crystal; symmetry; case; functional; average electron effective mass [m_0]
Be₄Si₃P₂Se₃; No. 115; -; HSE06 with spin-orbit coupling where it matters, over all directions; 0.33
ordered Hg₀.₂₅Zn₀.₇₅Te; No. 121; carriers: both; HSE06 with spin-orbit coupling where it matters; 0.10
SnIn₂CaN₄; No. 121; -; r2SCAN, without spin-orbit coupling; 0.14
InCdPS; No. 160; -; HSE06 with spin-orbit coupling where it matters, over all directions; 0.13
CdIn3AsSe4; P1; -; HSE06 with spin-orbit coupling where it matters, over all directions; 0.13
ordered Sb₂Se₀.₅S₂.₅; No. 31; carriers: electrons; HSE06 with spin-orbit coupling where it matters, over all directions; 0.46
IrVGe; No. 216; -; HSE06 with spin-orbit coupling where it matters, over all directions; 0.60
ordered Ga₀.₅Al₀.₅GeSi₂Te; No. 156; -; HSE06 with spin-orbit coupling where it matters, over all directions; 0.40
B1 LiH; -; -; r2SCAN+rVV10, without spin-orbit coupling, over all directions; 0.31
alpha-GeSe; Pnma; -; HSE06 with spin-orbit coupling where it matters, over all directions; 0.32
ZnSi2Se; R3m; -; HSE06 with spin-orbit coupling where it matters, over all directions; 0.30
ScSbSe₂S; No. 87; carriers: electrons; HSE06 with spin-orbit coupling where it matters, over all directions; 0.70
AlSiTe; No. 166; -; HSE06 with spin-orbit coupling where it matters, over all directions; 0.67
HfMg₄N₄; No. 63; -; r2SCAN, without spin-orbit coupling, over all directions; 0.31
NH4GaSiO4; Pna21; -; r2SCAN, without spin-orbit coupling, over all directions; 0.46
Ag2Zn2SiO5; C2; -; r2SCAN, without spin-orbit coupling, over all directions; 0.30